Computed values

Q: What does r2SCAN+rVV10 give for the (10-1) facet of Cs4Te3S3 in P2_1, #4?
A: The ionisation energy is 3.95 eV.

Task: estimate the r2SCAN+rVV10 result for the (001) facet of KNaSb2Se4 in P2/c, #13.
Answer: ionisation energy 4.92 eV

Task: estimate the r2SCAN meta-GGA result for the (210) facet of ZnGaO(BO3) in Pnma, #62.
Answer: ionisation energy 6.46 eV

Q: What does r2SCAN+rVV10 give for the (0001) facet of PbBi2Te2Se2 in R-3m, #166?
A: The ionisation energy is 5.67 eV.